Q: What does DFT-PBEsol give for the calcium metagermanate(11$\bar{2}$0) surface in R$\bar{3}$ (10.3 Å thick film)?
A: The calculated direct gap E$_g$,dir is 3.179 eV.

Q: What does BEEF-vdW give for Al1 Ga3 Pt2 Sc2 in Cm?
A: The average DOS within approximately ±0.4 eV of the Fermi level is 0.406 states/eV per atom.

Task: estimate the r2SCAN+D3(BJ)-ATM result for BaTiO3 in C2/c.
Answer: calculated bandgap energy 4.60 eV
Experiment gives BaTiO3 (P4mm) a band gap of 3.3 eV (n-type).

Task: estimate the DFT-PBEsol result for Ti substituting for Zr in Hf3Zr3FeBi2 in P31m (1 in 9).
Answer: average DOS within approximately ±0.4 eV of the Fermi level 0.853 states/eV per atom

Q: What does rVV10 give for a two-dimensional crystal of Hf4 S1 Te9 Zr1 in Cm (thickness 1 layer)?
A: The energy of cleavage is 0.40 J/m^2.

Task: estimate the MACE-MPA-0 (machine-learned potential) result for P replacing Ge ($\mathrm{P_{Ge}}$) (site 4 of 5) in Ge9 Sn1 in Cm (1 of 27 replaced).
Answer: substitutional energy 0.14 eV

Q: What does DFT-PBEsol give for the Ca1 Ge2 Pt1 Zn1(100) surface in I$\bar{4}$m2 (6.2 Å thick film)?
A: The surface formation energy is 1.06 J/m^2.

Task: estimate the DFT-PBEsol result for S substituting for O in LaNbPO in P4/nmm (1 in 8).
Answer: substitutional energy 4.35 eV

Q: What does DFT-r2SCAN give for a neutral In interstitial in La2Rh4InSn3 in P-4m2 (30-atom cell, from the pure elements) (remark: doubtful: it includes the strain energy of another functional's geometry)?
A: The formation energy is 2.04 eV.

Q: What does MS-PBEl give for yttrium disilicide in P6/mmm?
A: The average DOS within approximately ±0.2 eV of the Fermi level is 0.589 states/eV per atom and the average Fermi velocity is 7.003 10⁵ m/s.

Task: estimate the DFT-PBEsol result for a (100) surface slab of Ge1 La2 Pd2 (slab thickness of about 11 Å, indexed in the ordered cell, La atoms nearest the surface replaced with Y).
Answer: electron work function 3.35 eV

Q: What does DFT-HSE06 give for the (110) surface of Cs2Ga2As2O in C2/m (7.6 Å film)?
A: The surface formation energy is 0.28 J/m^2.

Task: estimate the r2SCAN+SOC result for Pd5 Zr3 in P4/mmm.
Answer: average DOS within approximately ±0.4 eV of the Fermi level 0.551 states/eV per atom

Q: What does DFT-HSE06 give for B replacing Ga ($\mathrm{B_{Ga}}$) in Al1 Ga2 In3 Sb6 in P$\bar{4}$m2 (1 of 4 replaced) (remark: doubtful: it includes the strain energy of another functional's geometry)?
A: The substitutional energy is 2.23 eV.

Task: estimate the DD-r2SCANH result for YPS in Pnma.
Answer: calculated widest gap in the density of states around E$_F$ 0.926 eV and calculated electronic gap between occupied and empty levels 0.926 eV

Q: What does r2SCAN+SOC give for the (101) surface of Pt2Pd3Cu in P4/mmm (10.7 Å film)?
A: The average DOS within approximately ±0.2 eV of the Fermi level is 1.291 states/eV per atom.

Q: What does DFT-PBEsol give for Co3 Cu3 Ni1 in Imm2 (remark: without LO-TO splitting)?
A: The highest phonon wavenumber at q = 0 (without LO–TO splitting) is 275 1/cm.

Task: estimate the MEAM (force field) result for the Pd3 V2(110) surface in I4/mmm (7.6 Å thick film).
Answer: surface formation energy 2.26 J/m^2

Q: What does DFT-PBEsol give for Pb replacing Ga ($\mathrm{Pb_{Ga}}$) in C2 Ga1 Hf4 Se1 in P$\bar{6}$m2 (1 of 4 replaced)?
A: The average DOS within approximately ±0.4 eV of the Fermi level is 0.234 states/eV per atom.

Task: estimate the DFT-r2SCAN result for the (110) surface of La2InGa in Fm-3m (8.1 Å film).
Answer: surface formation energy 0.90 J/m^2

Task: estimate the optPBE-vdW result for the Ba3 C3 N3 Rh1(0001) surface in P6$_3$/m (5.7 Å thick film).
Answer: electron work function 2.22 eV

Q: What does r2SCAN+rVV10 give for Ni replacing Co ($\mathrm{Ni_{Co}}$) in a sheet of cobalt dioxide (1 of 12 replaced)?
A: The electron work function is 8.04 eV.

Q: What does AM05 give for the inverse trirutile Cr$_2$WO$_6$(100) surface in P4$_2$/mnm (9.1 Å thick film) (remark: not the ground state; doubtful: it includes the strain energy of another functional's geometry)?
A: The surface formation energy is 1.24 J/m^2.

Q: What does DFT-r2SCAN give for Ag1 Cu3 Ru2 in Amm2?
A: The average DOS within approximately ±0.2 eV of the Fermi level is 1.066 states/eV per atom.

Q: What does DFT-PBEsol give for a neutral Sn vacancy (site 2 of 3) in AgSn5 in Fmmm (24-atom cell)?
A: The average outward relaxation of the first-neighbor shell around the defect is -0.001 angstrom and the largest host-atom relaxation distance is 0.292 angstrom.

Q: What does DFT-HSE06 give for C2 Si1 Ti1 in P$\bar{4}$m2?
A: The calculated widest gap in the density of states around E$_F$ is 1.642 eV and the calculated electronic gap between occupied and empty levels is 1.642 eV.

Task: estimate the DFT-PBEsol result for neutral Ga on the Pd site ($\mathrm{Ga_{Pd}}$) in Ga1 La1 N1 Pd1 in P4/nmm (32-atom cell, chemical potentials of the pure elements).
Answer: formation energy 0.56 eV

Q: What does BEEF-vdW give for Cu replacing Ni ($\mathrm{Cu_{Ni}}$) in Ca4 Ni1 in R$\bar{3}$m (1 of 7 replaced) (remark: doubtful: it includes the strain energy of another functional's geometry)?
A: The substitutional energy is 0.12 eV.

Q: What does DFT-HSE06 give for the Mg4 Ni1 Rh1(100) surface in I422 (9.3 Å thick film) (remark: doubtful: it includes the strain energy of another functional's geometry)?
A: The surface formation energy is 1.43 J/m^2.

Q: What does r2SCAN+rVV10 give for Zn substituting for Fe in MnFePt2Ni4 in C2/m (1 in 4)?
A: The average DOS within approximately ±0.4 eV of the Fermi level is 0.820 states/eV per atom, the spin polarization near the Fermi level is -54.72 %, the M$_{tot}$ per cell is 38.66 μB and the maximum atom-resolved spin moment is 3.715 μB.

Task: estimate the optB88-vdW result for the Al2 Ga1 La1 Pd1(010) surface in Imm2 (8.7 Å thick film).
Answer: electron work function 4.00 eV

Task: estimate the PET-MAD-S 1.6 (machine-learned potential) result for the (001) surface of UB2C in Pmma (8.1 Å film).
Answer: surface formation energy 2.98 J/m^2